Pd6AgAu2 in C2/m; DFT-r2SCAN (remark: metallic, and in good metals electrons carry most of the heat); B/G ratio: 3.70; longitudinal wave velocity: 4.12 km/s; sound velocity vT (shear mode): 1.84 km/s; mean sound speed: 2.07 km/s; Debye temp.: 246 K; minimum lattice thermal conductivity κ_min: 0.69 W/mK
monoclinic La2Cl5 in P2_1/m; r²SCAN+rVV10; B/G ratio: 2.04; longitudinal wave velocity: 3.81 km/s; sound velocity vT (shear mode): 2.08 km/s; mean sound speed: 2.32 km/s; Debye temp.: 228 K; minimum lattice thermal conductivity κ_min: 0.48 W/mK